When Pb4S7 (C2, monoclinic) (temperature: 300, bands: hse06, carriers: holes, doping: 19) is calculated with AMSET (r2SCAN's bands fitted to HSE06's, with spin-orbit coupling), the AMSET thermopower at room temperature for 10¹⁹ cm⁻³ hole doping is 258 μV K⁻¹.
When the (110) surface of CuAsTe (C2/c) is calculated with r2SCAN+rVV10, the surface energy per unit area is 0.4 J m⁻².